r2SCAN meta-GGA gives Li8Mg [R-3] (spin-orbit: if heavy) an electrical resistivity due to phonon scattering at 300 K in the direction of highest conductivity (r²SCAN plus any spin-orbit coupling correction) of 16.27 uOhm cm, a resistivity anisotropy ρ_max/ρ_min (r2SCAN, with any spin-orbit correction) of 1.02, a Ziman resistivity ρ_e-ph at T = 77 K (r²SCAN plus SOC correction, if any) of 2.73 uOhm cm, a (1/ρ)(dρ/dT) of the phonon-limited resistivity at 300 K in r2SCAN with any SOC correction of 0.364 % per K, an electron momentum relaxation time at 300 K (Drude model) of 8.18 fs and an unscreened plasma frequency ω_p from the r²SCAN functional of 6.03 eV. r2SCAN meta-GGA gives AlB4Sc3 [Pmmm] a crystal density of 3.50 g/cm^3, an energy relative to competing phases of 36 meV per atom, a cohesive energy per atom of 5.80 eV atom⁻¹ and a N(E_F) of 0.26 per eV per atom. r2SCAN meta-GGA gives yttrium carbodiimide (Y2(CN2)3) [R-3c] an electron density-of-states effective mass of 5.16 m0, a hole density-of-states effective mass of 12.07 m0, a minimum interband spacing to the next-higher band over near-edge electron states of 0.00 eV, an electron effective mass in the lightest direction of 1.01 m0, a largest principal value of the conduction-band effective mass tensor of 2.47 m0 and an energy of the lowest opposite-spin conduction state above the conduction band minimum of 0.00 eV. r²SCAN+rVV10, without spin-orbit coupling, over all directions gives 16H polytype of cadmium(II) iodide [P63mc] an average electron effective mass of 0.57 m0. r2SCAN meta-GGA gives Fe6Ge6Hf [P6/mmm] (transition: Néel) an energy of the disordered local moment (DLM) state above the ordered state of 241 meV per spin, a fraction of the local moment magnitude retained in the spin-disordered state of 93 % and a change in pressure from ordered to disordered local moments of -0.1 GPa. Experimentally, CsMo3Se3 (P63/m) has a density of 6.15 g/cm³ (X-ray density). r²SCAN+rVV10 predicts that CsMo3Se3 [P63/m] has a crystal density of 6.15 g/cm^3, an energy relative to competing phases of -62 meV per atom and a cohesive energy per atom of 4.70 eV atom⁻¹. r2SCAN meta-GGA gives NOS2Y3 [C2/m] a computed E_g^dir of 2.69 eV. Measurements on ZnMoO4 (P-1) find a formation enthalpy of -1139.7 kJ/mol, or -1.9687 eV/atom. r²SCAN+rVV10 predicts that ZnMoO4 [P2/c] has an E_f of -2.04 eV atom⁻¹. r2SCAN meta-GGA gives Sc2IrO6 [P321] a bulk modulus B of 172 GPa. HSE06, with a core hole predicts that O20SnTi9 [C2/m] has a HSE06 site-to-site O 1s BE range (max − min) of 0.24 eV. DD-RSH-CAM with spin-orbit coupling predicts that Sr2ZnSi2O7 [P-421m] has an offset of the lowest direct gap above the band gap calculated with DD-RSH-CAM of 0.42 eV. r2SCAN meta-GGA gives NiO4Te [P2/c] (temperature: 300) (remark: without scattering by spins) a r2SCAN-BTE phonon thermal conductivity at 300 K, maximised over all directions of 17.92 W/m-K, an isotropic average of the lattice thermal conductivity tensor at 300 K without isotopic disorder (phonon Boltzmann equation, r2SCAN meta-GGA) of 14.58 W/m-K, a κ_ph,a (300 K, r2SCAN BTE) of 12.94 W/m-K, a κ_L along b at 300 K (r2SCAN, phonon BTE) of 12.80 W/m-K and a lattice thermal conductivity along [001] at 300 K obtained by solving the BTE with r2SCAN force constants of 16.88 W/m-K. r2SCAN meta-GGA gives InN4PZn2 [Pmn21] a shear modulus of 89 GPa and an elastic modulus of 229 GPa. r2SCAN meta-GGA predicts that CuInMg2Se4 [Cm] has a r2SCAN-BTE phonon thermal conductivity at 300 K, maximised over all directions of 4.42 W/m-K and an increase in κ_L from natural abundance to isotopically pure at 300 K in r2SCAN of 1.38 %. r²SCAN+rVV10, with independent particles gives SrCdBi2 [I4/mmm] a film extinction coefficient at 193 nm of 1.84 and a film n at 193 nm of 0.82. r²SCAN+rVV10 predicts that KCd2Bi2 [P4/nmm] has a crystal density of 7.07 g/cm^3, an energy relative to competing phases of 6 meV per atom, a cohesive energy per atom of 1.99 eV atom⁻¹ and a N(E_F) of 0.16 per eV per atom. linear response in r²SCAN predicts that C3OTi4 [R-3m] has an electron-phonon coupling constant λ of 0.61. r²SCAN0 gives Ba2Ge3O8 [P21/c] a total magnetic moment per atom of 0.00 μB per atom. r2SCAN meta-GGA predicts that Sr4Pd5ZnP6 [Immm] has a crystal density of 6.13 g/cm^3, an energy relative to competing phases of 45 meV per atom, a cohesive energy per atom of 4.04 eV atom⁻¹ and a N(E_F) of 0.27 per eV per atom. phonons at Γ and the response to a field (r²SCAN) gives O8S2ScV [P21/c] a relative permittivity ε_r (static, AMSET input) of 8.5 and an effective energy of the polar optical phonons of 67 meV. r²SCAN+rVV10 predicts that LiSb4Te7 [P-3m1] has a width of the energy window where the principal components of Re ε differ in sign of 0.00 eV, a CIELAB chroma of 1, a L* of 83, a redness (a*) of 0.00, a yellowness (b*) of -1 and a minimum plasma frequency over polarization directions of 1.00 eV. r2SCAN meta-GGA gives O12Ru2Y5 [C2/m] an E_f of -3.01 eV atom⁻¹. r2SCAN meta-GGA gives AlFe2Sc6 [Immm] a crystal density of 3.70 g/cm^3, an energy relative to competing phases of 54 meV per atom, a cohesive energy per atom of 4.25 eV atom⁻¹ and a N(E_F) of 0.77 per eV per atom. r2SCAN meta-GGA gives adelite (AsCaHMgO5) a V/N of 11.0 Å^3/atom.